Computed values

AuScO3 (space group #15) | DFT (PBE) | energy of formation: -1.7 eV/atom
AuInSn (space group #8) | DFT (PBEsol) | volume: 23 Å³/atom
rock-salt TiC (space group #225) | LDA+SOC | density of states within about 0.2 eV of the Fermi level: 0.152 states/eV per atom | mean Fermi velocity: 5.447 10⁵ m/s
NaAgCl2 (space group P-3m1), -0.75% biaxial strain in the (0001) plane | WC | calculated band gap: 1.5 eV